First-principles data

Compound, Symmetry, System, Method, Remark, Result
3C-SiC, F-43m, "Mn on C's site, charge +2, 3 unpaired electrons, Mn relaxed off the site, like an interstitial beside a vacancy", HSE06 (partly with r²SCAN force constants) + T-matrix, "not checked against measurements; the defect's scattering is probably a little low; a charged defect's resonance can depend on the cell's size; leaves out scattering by the defect's spin or reorientation; from a small supercell, whose images affect the defect strongly", lowest phonon resonance frequency (sharp or broad resonance) in the scattering phase shifts 4.1 THz
reaction Ni(iPr-dad)2(g) + 25 O3(g) → Ni(s) + 12 CO2(g) + 4 HCN(g) + 13 H2(g) + 25 O2(g) + H2O(g), -, "iPr-dad: 1,4-diisopropyl-1,4-diazabutadiene", r²SCAN+rVV10//rev-vdW-DF2, "this method missed its lab check, putting depositions too far uphill", "electronic energy of reaction -82.86 eV; ΔG_rxn (200 °C, each gas at 1 bar) -104.60 eV; ΔG_rxn (300 °C, each gas at 1 bar) -108.63 eV; ΔG_rxn (400 °C, each gas at 1 bar) -112.62 eV"
uncovered Al(111) surface, -, "reaction H2 → H* + H* (dissociative adsorption), lateral cell area of 1.10 nm²", rev-vdW-DF2//r²SCAN+rVV10, r2SCAN+rVV10 missed its lab check on barriers, barrier height referenced to the adsorbed state 1.06 eV; TS energy vs. separated reactants 1.02 eV; reverse activation barrier Ea(rev) 0.59 eV
C, Fd-3m, "O on C's site next to a vacancy of C, net spin 1 μB at charge +1 and 2 μB at charge 0", r2SCAN, may be a broken-symmetry spin state; such values missed their lab check, "relaxation energy in charge state +1, from the equilibrium geometry of charge state 0 0.10 eV; Huang–Rhys factor on the q = +1 potential energy surface, starting from the q = 0 structure 1.2; effective harmonic phonon energy of the q = +1 potential energy curve in the +1/0 configuration coordinate diagram 86 meV; relaxation energy in charge state 0, from the equilibrium geometry of charge state +1 0.09 eV; Huang–Rhys factor on the q = 0 potential energy surface, starting from the q = +1 structure 1.2; effective harmonic phonon energy of the q = 0 potential energy curve in the +1/0 configuration coordinate diagram 82 meV"
hexagonal vanadium disilicide (VSi₂), No. 180, "S interstitial defect, ground-state configuration, S adjacent to 4 Si and 4 V, for H₂S reacting to give dissolved S and free H₂", r²SCAN+rVV10 on rescaled r²SCAN geometries, not checked against measurements, solution energy E_sol excluding zero-point energy 5.41 eV; solution energy including r2SCAN zero-point energy 5.34 eV
ZB AlN containing 37.5% magnesium and 12.5% tungsten (cation basis), -, "cell and ions relaxed to zero stress, single Al₂₄Mg₁₈W₆N₄₈ SQS cell", r²SCAN+rVV10, -, effective coordination number around Al 3.7; average bond length of Al 1.888 Å; effective coordination number around Mg 3.8; average bond length of Mg 2.058 Å; effective coordination number around W 3.8; average bond length of W 1.867 Å
H-covered Ge(110) with one adatom bound to each topmost Ge, -, "etch step (*Ge)(*GeH)2Ge• + BCl3(g) → (*Ge)(*GeH)2GeCl + BCl2(g) (the dangling bond taking Cl from BCl3), 1.36 nm² slab model", RPBE//r²SCAN+rVV10, not checked against measurements; the product is barely a minimum, energy of reaction from infinitely separated reactants to surface-bound products prior to desorption 1.67 eV; desorption energy E_des of the volatile product -0.16 eV
Q³ α-cristobalite SiO₂(101) surface (4.9 SiOH nm⁻²), -, "band of the O-H stretch of hydrogen-bonded OH bonded to Si (the higher in wavenumber of 2 such; one mode per cell) at the reacting site after the step Hf-O-H* + AlMe3 → Hf-O-AlMe2* + CH4 (earlier: HfCl4 binds at O-H and loses Cl as HCl, then H2O replaces the grafted group's Cl with OH, releasing HCl (three times)), A_cell = 1.6 nm²", rev-vdW-DF2, the product may have lower forms, average interatomic distance in the bonds that stretch 0.986 Å
coherently strained Al₀.₂₅Ga₀.₇₅N on GaN(0001), -, N atom (bonded to 4 Ga at 1.94 to 1.96 Å; 3.2 Å from the defect's centre; 6.1 Å into the GaN from the interface at the N face (000-1) of GaN) at an N vacancy (charge 0; spin moment 1 μB; 6.2 Å into the GaN from the interface at the N face (000-1) of GaN) in a stack, HSE06, one small model of the interface; the alloy is an ordered stand-in, ground-state intrinsic atomic orbital charge q_IAO of N -0.85 e
an O vacancy near the interface of SiO2 on the polar faces of Al0.25Ga0.75N, -, "5.8 Å into the amorphous SiO2 from interface 2, the N face, (000-1), of Al0.25Ga0.75N against SiO2, at a site bonded to 2 Si", TASK, one site in one model; a metastable level in HSE06; a nearby site is lower; a lower state of another sort isn't counted; the same calculation in HSE06 missed its lab check, "E(+1/0) − EV, with EV of Al₀.₂₅Ga₀.₇₅N 0.86 eV"
clean (100) surface of silicon with p(2×2) ordering of buckled dimers, -, "C atom (bonded to 2 C and O) of intact adsorbed phenol, adsorption density 0.85 nm⁻²", r²SCAN ΔSCF on r²SCAN+rVV10 geometries, "less sure, as electrons probably drifted into a level that the hole pulls down", binding energy Eb of the carbon 1s level with respect to the vacuum level of the surface without adsorbates (calibrated to one measured line) 290.78 eV
"bilayer with SnS₂ below and SnSSe above, AbC AcB stacking, SnSSe layered Se-Sn-S from the bottom", -, "stacking sequence read from the bottom up, capital letters denote anions, lattice-matched by strain", r²SCAN+rVV10, not checked against measurements, absolute Γ-point VBM position (referenced to the vacuum above) -6.544 eV; wavefunction weight on layer 1 from the bottom at the valence band edge Ev 0.00 %; wavefunction weight on layer 2 from the bottom at the valence band edge Ev 100 %; energy of the conduction band bottom at M with the top-side vacuum level set to zero -5.518 eV; fraction of the CBM probability density in layer 1 from the bottom 73 %; fraction of the CBM probability density in layer 2 from the bottom 27 %